Compound & Space group & Case & Theory & Remark & Result \\
\hline
β-Si$_3$N$_4$(10$\bar{1}$0) with 4.5 NH$_2$ and 4.5 NH per nm², after replacing 1.5 NH$_2$ per nm² by F & - & reaction NH2(surface) + HF(g) → F(surface) + NH3(g), 1.32 nm² slab cell & rev-vdW-DF2//r²SCAN+rVV10 & not checked against measurements & average reaction energy from zero to this coverage -1.06 eV; mean reaction energy between 0.8 nm⁻² and this coverage -1.05 eV \\
metal-insulator-metal stack (monoclinic HfO$_2$(001), Ti$_3$AlC(001) electrodes) & - & O atom (bonded to 2 Hf at 1.97 to 2.04 Å and 1 La at 2.41 Å; bonded to the added La; 2.7 Å into the monoclinic HfO2(001) from the electrode's outer plane) at La on Ti's site (0.5 Å outside the electrode's outer plane) in a stack & LAK ΔSCF on r²SCAN geometries & atoms' shifts narrowly missed their lab check; one small model of the interface; atoms move off their sites; the stack's own moments are left out & change in the same atom's O 1s binding energy on introducing the defect -0.23 eV \\
borosilicate glass with four B to 15 Si (modelled as Si30B8O72) & - & reaction B-O + H2 → B-H + H-O of one molecule with one B-O bond, at one 1.36 Å bond picked as typical, with the attacked B bonded to 3 O, and the leaving O to 1 B and 1 Si at an angle of 149° to the bond & r²SCAN+rVV10 & this method missed its lab check on reaction energies; the glass is a bond-switching model & ΔG$_r$ (T = 25 °C, p$_i$ = 1 bar for every gas) 1.52 eV; ΔG$_r$ (T = 400 °C, p$_i$ = 1 bar for every gas) 1.99 eV; ΔG$_r$ (T = 900 °C, p$_i$ = 1 bar for every gas) 2.61 eV \\
Ni (nickel) & Fm$\bar{3}$m, no. 225 & fully relaxed (110)[001] shear deformation & RPBE & the same calculation in PBEsol missed its lab check; in PBEsol an instability sets in before the peak & theoretical shear strength at the first true-stress peak 24.8 GPa \\
near-interfacial O_i defect in an a-HfO$_2$/a-InGa$_3$Zn$_2$O$_8$ stack & - & interface 1, 2.5 Å into a-HfO$_2$, bonds to 2 Hf + 1 O (q = +2) and to 3 Hf + 1 Zn (q = -2) & HSE06 & one site in one model; a metastable level; the defect moves or rebonds away from this site; this method missed its lab check; includes rebonding & configuration coordinate displacement ΔQ for the 0/-1 transition 10.1 amu^½ Å \\
HfZrO$_4$ (HZO) & Pc, no. 7 & (Mg$_{\mathrm{Hf}}$ + N$_{\mathrm{O}}$) complex, polar orthorhombic phase, Hf and Zr in alternate (001) planes, charge +2, spin 1/2, on the O site with 2 Hf and 1 Zr at a mean 2.11 Å, about C1 symmetry, nucleus: O with 1 N at 1.34 Å, 1 Mg at 2.09 Å, 1 Zr at 2.39 Å and 1 Hf at 2.89 Å, 1.34 Å from the atom with the most spin & HSE06 & - & l = 1 component of the spin population in the atom's PAW sphere 0.156 electrons \\
the gas-phase protolysis RuF5 + HBr → RuBrF4 + HF & - & - & ωB97M-V//ωB97X-D3(BJ) & this method missed its lab check on activation energies & activation enthalpy ΔH‡ at 298 K (quartet pathway, relative to isolated reactants) -55.9 kJ mol⁻¹ \\
the reactant complex of the gas-phase oxidative addition PtCl2(CO) + HBr → PtHBrCl2(CO) & - & singlet & ωB97M-V//ωB97X-D3(BJ) & not checked against measurements & enthalpy at 298 K with respect to the infinitely separated reactants -92.7 kJ mol⁻¹ \\
α-cristobalite SiO$_2$ (101) with silanol number α$_{OH}$ = 4.9 nm⁻² (single silanols) & - & C atom (in C2H6AlO; bonded to 3 H and Al) of the adsorbed product of the step O-AlMe2* + N2O → O-AlMe(OMe)* + N2 (earlier: AlMe3 monomer binds at O-H and loses Me as CH4), adsorbed at a surface density of 0.61 × 10¹⁴ per cm² & r²SCAN ΔSCF on r²SCAN+rVV10 geometries & not checked against measurements; the product may have lower forms & chemical shift of the carbon 1s binding energy relative to carbon bound to 3 H and Al in vapour-phase trimethylaluminium -0.37 eV; initial-state shift ΔE$_{init}$(C 1s) relative to C bonded to 3 H and Al in a free AlMe3 molecule 0.13 eV; ΔE$_{FS}$(C 1s) vs. C(3 H, Al) in AlMe3(g) -0.50 eV \\
AbbA BccB-stacked GaSe-type Ga$_2$SeTe bilayer, upper layer Te-Ga-Ga-Se and lower layer Se-Ga-Ga-Te from the bottom & - & anion positions in capital letters, lowest atomic plane first & rev-vdW-DF2 with spin-orbit coupling & not checked against measurements & VB edge position at Γ relative to E$_{vac}$ on the upper side -5.335 eV; layer-projected weight of the valence band maximum (VBM) on layer 1 from the bottom 38 %; layer-projected weight of the valence band maximum (VBM) on layer 2 from the bottom 62 %; zone-center conduction-band minimum (CBM) measured from the upper-surface vacuum level -4.638 eV; layer-projected weight of the conduction band minimum (CBM) on layer 1 from the bottom 52 %; layer-projected weight of the conduction band minimum (CBM) on layer 2 from the bottom 48 % \\
zinc-blende SiGe & - & Co$_{\mathrm{i}}$ defect, an ordered alloy, charge +1, spin 1, about Td symmetry, nucleus: Co with 4 Si at 2.45 to 2.46 Å and 6 Ge at 2.80 to 2.81 Å, part of the defect and with the most spin & PBEsol on HSE06 geometries & transition-metal guests' couplings missed their lab check; the orbital term is left out, and may be large & ⁵⁹Co Fermi contact coupling constant -91.9 MHz; anisotropic ⁵⁹Co hyperfine parameter b (A∥ = a + 2b) 0.00 MHz \\
the reactant complex of the gas-phase protolysis IrCl3 + CH3CH(CH3)OH → Ir(CH3CH(CH3)O)Cl2 + HCl & - & triplet & ωB97M-V//ωB97X-D3(BJ) & not checked against measurements; strong spin-orbit coupling is left out & enthalpy at 298 K with respect to the infinitely separated reactants -144.3 kJ mol⁻¹ \\
monoclinic zirconium dioxide & - & (Si$_{\mathrm{Zr}}$ + Va$_{\mathrm{O}}$) complex, net charge +2, O site (CN = 4) + O site (CN = 3), symmetry C1 & HSE06 at r²SCAN's lattice & - & mean separation of the defect's silicon atom from 4 neighbouring oxygen atoms 1.676 angstrom \\
gaseous Ru(C2H4)(CO)4⁻ & - & doublet, in loosely held pieces, anion of: tetracarbonyl(ethylene)ruthenium & ωB97X-D3(BJ) & - & zero point energy (ZPE) 2.267 eV \\
gas-phase ion-pair formation e⁻ + MgH(NEt2) → MgH⁻ + NEt2⁺ (rearranged) + e⁻ & - & - & ωB97M-V//ωB97X-D3(BJ) & not checked against measurements & thermochemical onset at 0 K 7.35 eV \\
the aqueous cleavage of the Si-As bond of SiF3-AsH2 (a cluster model of arsenic-doped silicon) by HF & - & 3 further explicit waters, etchant at 1 mol/L, an alternative to the lowest path found, associative path & ωB97M-V/SMD//B3LYP-D4 & this method missed its lab check; a structure keeps a stray imaginary mode & maximum Gibbs energy rise from the reactants or any minimum to a later transition state at 25 °C 47.8 kJ mol⁻¹ \\